DFT results

LiOsAs2O6 in R3, No. 146; HSE; largest local magnetic moment (spin contribution) 2.159 μB
Cd3MnTe4 in R3m, No. 160; SevenNet-l3i5 (machine-learned potential); formation energy per atom -0.38 eV/atom
TaW2S2Se4 in P3m1, No. 156; HSE; calculated band gap 0.00 eV
Mo6Ni7 in R-3m, No. 166, +1% uniaxial deformation along [1-100]; r²SCAN; average transverse strain -0.354 %
MgCdS2 in Pmc21; r²SCAN; formation energy per atom -1.23 eV/atom
ScAlO3 in R-3c, No. 167; GGA-PBEsol (remark: doubtful: the cell is unstable against strain in DFT); elastic stiffness coefficient c11 2.05 GPa; elastic stiffness coefficient c12 602.8 GPa; elastic stiffness coefficient c13 94.06 GPa; elastic stiffness coefficient c33 321.2 GPa; elastic stiffness coefficient c44 104.3 GPa
RuRhCo6 in Pmm2, No. 25; BEEF-vdW (remark: doubtful: it includes the strain energy of another functional's geometry); formation energy per atom 0.13 eV/atom
TiTa2Mo in P4/mmm, No. 123; r²SCAN; bulk modulus 182 GPa
FeGe2F6 in P-1, No. 2, biaxially strained by -1% in the (001) plane; HSE; calculated band gap 3.34 eV
Tl2PbBr4 in C2/m, No. 12, -3.6% uniaxial deformation along [100]; HSE (remark: doubtful: the cell may not be fully relaxed); cell volume per atom 37.5 Å³ per atom
InAl4NSb4 in R3m, No. 160; r²SCAN; electronic density of states near the Fermi level (within about 0.2 eV) 0.109 states/eV per atom
AuCu in Pm-3m, +2.4% biaxial strain in the (001) plane, other dimensions held; GGA-PBEsol; electronic density of states near the Fermi level (within about 0.2 eV) 0.313 states/eV per atom; average Fermi velocity 10.54 10⁵ m/s; strain energy per atom 14.57 meV atom⁻¹; average in-plane stress (tensile positive) 6.849 GPa
TiPd2NiGe2 in P-4m2, No. 115; r²SCAN; theoretical density 8.517 g/cm³; average nearest-neighbour interatomic distance 2.570 Å; unit cell dimension a 3.750 Å; lattice constant c 6.441 Å; average of the 12 shortest interatomic distances from the Ti site 2.688 Å
Mg3Hg2Se5 in I-4m2, No. 119, biaxially strained by +1.5% in the (001) plane; GGA-PBEsol; calculated smallest direct gap 0.588 eV
AgPb2As3 in Cc, No. 9, using the AgGe2As3 cell parameters; WC; electronic density of states near the Fermi level (within about 0.4 eV) 0.443 states/eV per atom
MgLa2TaO6 in R-3, No. 148, biaxially strained by -3% in the (11-20) plane; r²SCAN-L; electronic density of states near the Fermi level (within about 0.2 eV) 0.381 states/eV per atom
Ba2SiO4 in P21/m, -3.6% biaxial strain in the (100) plane, other dimensions held; r²SCAN; electron band mass 1.25 mₑ
MnFe2PtNi2 in P2/m; PET-OMat-S (machine-learned potential); cell volume per atom 12.6 Å³ per atom
C8H16N2O8S2 in P-1, No. 2, under 6 GPa pressure; rVV10 (remark: doubtful: the cell isn't fully relaxed); calculated band gap 2.76 eV
YCuF6 in R-3; rSCAN; magnetic moment 0.25 μ_B/atom
Na2TlPSe4 in I-42m, No. 121; HSE; formation energy per atom -0.69 eV/atom
La4GeP2Se in P-1, No. 2; SG4 (remark: doubtful: it includes the strain energy of another functional's geometry); energy relative to the ordered P2/m structure 13.44 meV atom⁻¹
Hf4PbC2As in P-6m2, No. 187; rSCAN; electronic density of states near the Fermi level (within about 0.2 eV) 0.257 states/eV per atom
Hf2CoCu3Al2 in P3m1, +1.6% uniaxial strain along [11-20]; optB88-vdW; calculated band gap 0.00 eV